Computed values

formula & space group & system & theory & remark & result \\
\hline
monoclinic HfO2 & P21/c & vacancy of O next to a vacancy of O, on the O site with 4 Hf neighbours at a mean 2.20 Å and the O site with 3 Hf neighbours at a mean 2.08 Å, net spin 1 μB at charge +1 and 0 μB at charge 0 & HISS & such values missed their lab check & Franck–Condon energy E$_{FC}$ in final charge state +1, from the ground-state geometry of initial charge state 0 0.84 eV; Huang–Rhys factor S for relaxation in charge state +1 from the geometry of charge state 0 28; effective mode energy in charge state +1, one-dimensional +1/0 configuration coordinate 23 meV; Franck–Condon energy E$_{FC}$ in final charge state 0, from the ground-state geometry of initial charge state +1 0.80 eV; Huang–Rhys factor S for relaxation in charge state 0 from the geometry of charge state +1 27; effective mode energy in charge state 0, one-dimensional +1/0 configuration coordinate 22 meV \\
clean anatase TiO$_2$(101) & - & surface O atom (bonded to 2 Ti, and to Al of the adsorbate; 0.1 Å above the adsorbate-free surface's top heavy atom) beside intact adsorbed AlMe3, coverage 0.86 × 10¹⁴ cm⁻² & HSE06 ΔSCF on r2SCAN+rVV10 geometries & its lab check passed, but had no case like this & O 1s binding energy (referenced to the vacuum level of the adsorbate-free surface, calibrated to one measured line) 535.92 eV; O 1s binding energy shift relative to the substrate peak 0.28 eV \\
beta-trisilicon tetranitride & - & complex formed by a Ti substitutional on Si and a B substitutional on Si, charge 0, spin 1/2, about Cs symmetry, nucleus: N with 1 B at 1.57 Å and 2 Si at 1.73 Å, 2.55 Å from the atom with the most spin, mean of 2 alike & HSE06 & - & isotropic part of the nitrogen-14 hyperfine tensor 4.30 MHz; nitrogen-14 anisotropic hyperfine parameter (A∥ − a)/2 2.13 MHz; e²Qq/h (¹⁴N) -2.51 MHz; quadrupolar asymmetry parameter η$_Q$ 0.39; Voronoi atomic spin population ρ 0.035 electrons; PAW-sphere s spin population of the atom 0.002 electrons \\
zinc-blende indium monoarsenide & - & Mn substitutional on In, 1 × 10^20 defects per cm^3, each with charge -1 and 5 unpaired electrons, no phonon scattering by free carriers & PBEsol (partly with r2SCAN force constants) + T-matrix and Boltzmann transport & the same calculation in r2SCAN missed its lab check on dopants that give free carriers; the defect's scattering is probably a little low; leaves out scattering by the defect's spin or reorientation; the change in the bonds probably reaches beyond the atoms calculated; the host's gap nearly or wholly closes in this functional & average phonon-defect scattering rate at 0.5 THz 0.097 ns⁻¹; average phonon-defect scattering rate at 1 THz 3.6 ns⁻¹; average phonon-defect scattering rate at 1.5 THz 36 ns⁻¹; average phonon-defect scattering rate at 2 THz 36 ns⁻¹ \\
wurtzite gallium mononitride & - & complex formed by a Zn substitutional on Ga and a Li substitutional on Ga, charge -1, spin 1, about Cs symmetry, nucleus: N with 3 Ga at 1.95 Å and 1 Li at 2.28 Å, with the most spin & HSE06 & - & isotropic part of the nitrogen-14 hyperfine tensor 13.2 MHz; nitrogen-14 anisotropic hyperfine parameter (A∥ − a)/2 17.9 MHz; e²Qq/h (¹⁴N) 4.39 MHz; quadrupolar asymmetry parameter η$_Q$ 0.03; Voronoi atomic spin population ρ 0.775 electrons; PAW-sphere s spin population of the atom 0.019 electrons \\
amorphous Si$_4$O$_5$N$_2$ network & - & reaction Si-O + H2 → Si-H + H-O of one molecule with one Si-O bond, at one 1.65 Å bond picked for a low transition state and for a low product, with the attacked Si bonded to 2 O and 2 N, and the leaving O to 2 Si at an angle of 91° to the bond, before the molecule comes & r2SCAN+rVV10 & a learned potential made the glass & net charge on the attacked Si by Bader partitioning 3.13 e; Bader charge on the leaving O atom -1.62 e \\
BN & - & recoiling B atom, hexagonal BN structure, bonded to 3 N, 192-atom cell at 0 K, at r2SCAN+rVV10's lattice, kicked along [-0.54 -0.46 1 0.4], 43° from pointing at a bonded neighbour, on a line that passes 0.8 Å from the B atom 5.0 Å ahead, one trajectory after a recoil of 32.6 eV & r2SCAN molecular dynamics & - & final N$_{int}$ + N$_{off}$-site + N$_{antisite}$ 3; number of atoms relocated to another lattice site of their own species 0.00; final PKA distance d$_{final}$ from its starting site 4.0 angstrom \\
CH$_3$_Te defect in free-standing single-layer 2H-MoTe$_2$ & - & - & HSE06 & the same atoms are lower as another defect; such sites, shapes and spins missed their lab check & net spin polarization N_↑ − N_↓ in the +1 charge state 0.0 μ_B; net spin polarization N_↑ − N_↓ in the 0 charge state 1 μ_B; net spin polarization N_↑ − N_↓ in the -1 charge state 2 μ_B \\